Calculated properties

With scalar-relativistic ωB97M-V, we obtain for an isolated pair of neutral Cr and Rb atoms (lowest electronic state found, classical scattering by the repulsive part of the potential, by centre-of-mass energy) (remark: not checked against measurements) a σ_MT(E = 100 eV) of 4.04 Å², a σ_MT(E = 300 eV) of 2.45 Å², a σ_MT(E = 1000 eV) of 1.30 Å² and a σ_MT(E = 3000 eV) of 0.639 Å².
Calculations on a Zn atom (bonded to 4 O; 2.36 Å from the defect) at interstitial H (charge +1; as a hydroxyl; nearest metals Zn at 2.3 Å, Zn at 2.4 Å, Zn at 2.4 Å, Zn at 2.6 Å and Zn at 2.6 Å) in a-InZnO (In:Zn = 1:3) with r²SCAN (remark: not checked against measurements; a learned potential made the glass; without the cell's charged background, about 0.2 eV higher per unit of positive charge; with the core hole its sign may differ) yield an initial-state chemical shift of the Zn 1s binding energy from its mean in the defect-free film of 0.02 eV and an initial-state Zn 1s core-level shift (CLS) from the same atom's binding energy in the pristine structure of 0.17 eV.
Calculations on CHNH2 adsorbed on the Mo (321) facet with rev-vdW-DF2 (remark: this method missed its lab check) yield an E_form (ref. CH4(g), NH3(g), H2(g)) of 0.36 eV.
Calculations on the reaction of the OH⁻ anion with Sn(OH)3–OSn(OH)3 (model compound for SnO2) that cleaves the Sn–O linkage in water (no further explicit waters, etchant at 1 mol/L, hydrolysis) with ωB97M-V/C-PCM//B3LYP-D4 (remark: this method missed its lab check; the metal has fewer neighbors than in many solids, so may react far more easily than its film; the metal may hold too few waters; with so few waters the separated reactants lie too high, so the etchant seems too reactive; ωB97M-V's barriers on metals are below measured ones; forms with a further bridge, which can be much lower, were left out) yield a ΔG‡(25 °C, largest rise from reactants or any earlier minimum) of 112.0 kJ mol⁻¹ and a per-bond log10 TST rate (rate in s⁻¹) for 1 M etchant at T = 25 °C of -6.8.
Calculations on dissociative electron attachment to gas-phase ZrCl3Br yielding ZrCl2Br⁻ + Cl with ωB97M-V//ωB97X-D3(BJ) (remark: not checked against measurements; a ground state's spin is unsure; spin-contaminated) yield a thermodynamic threshold (T = 0 K) of 3.39 eV.
Calculations on an O atom (bonded to 2 In and 2 Zn; 2.92 Å from the defect) at interstitial H (charge -1; as a hydroxyl; nearest metals Zn at 2.3 Å, Zn at 2.3 Å, Zn at 2.5 Å, In at 2.6 Å and Ga at 2.7 Å) in In-Ga-Zn oxide (amorphous, 5:1:6 metal atomic ratio) with r²SCAN (remark: not checked against measurements; a learned potential made the glass; it may ionize in a larger cell; metals trap two of the electrons, and in HSE06 such forms are almost never as stable as charge +1; includes a lasting rearrangement of the glass; without the cell's charged background, about 0.2 eV higher per unit of positive charge; with the core hole its sign may differ) yield an initial-state chemical shift of the O 1s binding energy from its mean in the defect-free film of -0.37 eV and an initial-state O 1s core-level shift (CLS) from the same atom's binding energy in the pristine structure of -0.81 eV.
Calculations on the Σ83 (119)[1-10] symmetric tilt grain boundary in rock-salt HfN with r²SCAN (remark: may depend on the cell's size) yield a largest interstitial void radius, measured to the nearest nucleus of 2.33 Å.
Calculations on the reaction SiH4(g) → SiH3* + H* (dissociative adsorption) at the two atoms of one dimer (bare Ge and bare Ge) on clean Si(001)-2×1 capped by two atomic layers of Ge (surface supercell of 2.36 nm²) with r²SCAN+rVV10 yield a change in activation energy on including ZPE, with the adsorbed state as the initial state of -0.04 eV, a zero-point correction to E_TS, with the separated reactants as the zero of energy of -0.01 eV, a ΔZPE_ads before reaction of 0.03 eV and a zero-point energy correction to the reaction energy from the separated reactants to the product of 0.04 eV.
With PBE0-D3(BJ)//ωB97X-D3(BJ), we obtain for dissociative electron attachment to gas-phase Ta(CF3)F4 yielding Ta(CF3)F3⁻ + F (remark: not checked against measurements) a thermodynamic threshold (T = 0 K) of 4.08 eV.
Calculations on a polar o-phase (Pca21) Hf0.5Zr0.5O2 (111) film with 5 layers of metal ions and vacuum on both sides (spontaneous polarization along c, Hf/Zr/Hf/Zr plane sequence, top and bottom surfaces each with 2 H2O added per 45 Å²) with r²SCAN+rVV10 (remark: not checked against measurements) yield a separation of cation layers 1 and 2 (layer 1 at the face with positive polarization charge) of 2.877 Å, a separation of cation layers 2 and 3 (layer 1 at the face with positive polarization charge) of 2.983 Å, a separation of cation layers 3 and 4 (layer 1 at the face with positive polarization charge) of 2.968 Å and a separation of cation layers 4 and 5 (layer 1 at the face with positive polarization charge) of 2.969 Å.
With HSE, we obtain for O vacancy with added N near the amorphous HfO2/amorphous In2O3 interface (in the amorphous HfO2, 5.4 Å away from interface 1) (remark: one site in one model; a metastable level; includes a wider rearrangement of the stack; this method missed its lab check) a (+3/+2) charge transition level above the VBM of amorphous In2O3 of 1.53 eV and a (+2/+1) charge transition level above the VBM of amorphous In2O3 of 1.55 eV.
Calculations on N_O in low-density a-InGaZnO4 (5.53 g/cm³) with r²SCAN (remark: a learned potential made the glass; not checked against measurements, and a related check on crystals missed) yield a σ of ε(+1/-1) over sites of 0.23 eV and a standard deviation across defect sites of the +1/-1 thermodynamic transition level measured from the valence band edge of 0.27 eV.
With B2GP-PLYP-D3(BJ)//ωB97X-D3(BJ), we obtain for the gas-phase dissociative electron attachment e⁻ + i-C3F7OCH3 → CF3CF(O)CF3⁻ + CH3 (parent molecule: heptafluoroisopropyl methyl ether) (remark: not checked against measurements) a thermodynamic threshold (T = 0 K) of -0.68 eV.
Calculations on Al–Br bond scission of AlBr* to Al* + Br* over W(110) with r²SCAN+rVV10//rev-vdW-DF2 (remark: the same calculation in rev-vdW-DF2 missed its lab check; an earlier saddle may be higher) yield an activation energy from the adsorbed reactant of 0.25 eV and an apparent activation energy relative to the gas-phase reactant of -3.16 eV.
With r²SCAN, we obtain for an H atom (of a hydroxyl; nearest O at 1.006 and 1.70 Å; its O has Ga at 1.97 Å (which has 4 O), In at 2.32 Å (4 O), In at 2.41 Å (6 O)) at interstitial H (charge -1; as a hydroxyl; nearest metals Ga at 2.4 Å, In at 2.4 Å, Ga at 2.4 Å, In at 2.7 Å and Ga at 2.7 Å) in a-InGaO (In:Ga = 2:1) (remark: such values missed their lab check, which had only other elements; a learned potential made the glass; the structure isn't a minimum in HSE06; metals trap two of the electrons, and in HSE06 such forms are almost never as stable as charge +1) a ²H quadrupole coupling constant C_Q of 0.180 MHz and an EFG asymmetry parameter η of 0.07.
Calculations on AlH(CH3)I adspecies on the Al termination of Al3Ta(110) with detailed balance with unit sticking on optB88-vdW//rev-vdW-DF2 (remark: the same calculation in rev-vdW-DF2 missed its lab check on binding energies) yield a log10 k_des (s⁻¹) at 200 °C of -3.8, a log10 k_des (s⁻¹) at 300 °C of -0.1 and a log10 k_des (s⁻¹) at 400 °C of 2.5.
With RPBE on rescaled rev-vdW-DF2 geometries, we obtain for an interstitial F atom in the subsurface layers of the Al/Sc-terminated Al3Sc(111) slab (F coverage 4.6 atoms/nm² (4 per cell), most weakly bound atom at its most stable site 2.15–4.3 Å below the surface, the rest staying adsorbed) (remark: the same calculation in rev-vdW-DF2 missed its lab check on pure metals) an energy relative to the F adatom of 2.38 eV.
With LAK + Boltzmann transport with a constant mean free path, we obtain for La7Os4C9 (lanthanum osmium carbide) (C2/m) (relaxed using the r2SCAN functional, b the shortest axis and a the longest) (remark: not checked against measurements) a three-axis average of the transverse orbital MR at a field-mean free path product of 100 T nm of 1.9 %, a three-axis average of the transverse orbital MR at a field-mean free path product of 1000 T nm of 46 %, an ordinary (orbital) longitudinal magnetoresistance averaged over three axes at a field–mean-free-path product of 100 T nm of 1.0 % and an ordinary (orbital) longitudinal magnetoresistance averaged over three axes at a field–mean-free-path product of 1000 T nm of 30 %.
With r²SCAN, we obtain for polar orthorhombic (Pca21) Hf0.5Zr0.5O2 with Y on 12.5% of the cation sites and Ta on 12.5% of the cation sites (stress-free, one quasi-random Hf12Zr12Y4Ta4O64 cell) a one third of the trace of the static dielectric tensor at fixed strain of 25.2, an ε_aa(0) at fixed strain, a being the long axis of 21.5, a static dielectric constant along b at fixed strain of 27.6 and a static dielectric constant parallel to the polarization axis c at constant strain of 26.5.
Calculations on Si on N's site next to interstitial H in β-Si3N4 (P63/m) (charge 0, C1 but nearly Cs symmetry, local vibrational mode: the highest of 2, mainly a stretch of Si-H) with r²SCAN yield a KE(defect H)/KE(mode) of 0.97, a mode KE fraction on one Si (1.48 Å from defect H) of 0.03 and an inclination to the c axis of the motion of the hydrogen atom in the defect of 90 deg.
With r²SCAN+rVV10, we obtain for a polar o-phase (Pca21) Hf0.5Zr0.5O2 (100) film with 6 layers of metal ions and vacuum on both sides (polar axis c, Hf and Zr in alternate planes, 1×2 cell, bare, doped with 2 Gd for Hf and 1 O vacancy per 51 Å² cell, dopants in the second cation layer at the face with the lower vacuum level before doping) (remark: not checked against measurements; the doped film is only metastable) a solution energy relative to bixbyite Gd2O3 and monoclinic HfO2 of 0.563 eV per Gd and a change with doping in E_vac(high) − E_vac(low), with high and low denoting the faces as ranked before doping of 0.39 eV.
With DLPNO-CCSD(T)/CBS//B3LYP-D4 plus ωB97M-V/SMD solvation, we obtain for cleavage of the Si–C bond in Si(OH)2F-CH3, a molecular model of low-k organosilicate glass, by the OH⁻ ion in water (3 additional explicit H₂O, etchant at 1 mol L⁻¹, associative reaction path) (remark: this method missed its lab check) a ΔG‡(25 °C, largest rise from reactants or any earlier minimum) of 136.9 kJ mol⁻¹ and a per-bond log10 TST rate (rate in s⁻¹) for 1 M etchant at T = 25 °C of -11.2.
With r²SCAN + harmonic transition-state theory, we obtain for a Si dangling bond with mixed back-bonding (two C, one N) near nitrided-SiO2-covered 4H-SiC(11-20) (0.6 Å into the 4H-SiC from interface 1, total charge 0, reaction: Si-H + HF → Si-F + H2) (remark: one path at one site in one model; only H's modes are counted; no tunnelling; not checked against measurements) a H/D KIE for the forward step at 125 °C of 3.5 and a H/D KIE for the forward step at 400 °C of 2.3.
Calculations on a free-standing (110) film of 6 cation layers cut from tetragonal (P42/nmc) ZrO2 (indexed on a 3.6 × 3.6 × 5.2 Å cell, with 1 × (O replaced by NH) on each face per 26 Å² cell) with r²SCAN+rVV10 (remark: not checked against measurements) yield a relative energy of the parent bulk polymorph, referenced to bulk monoclinic P21/c of 60.9 meV per cation.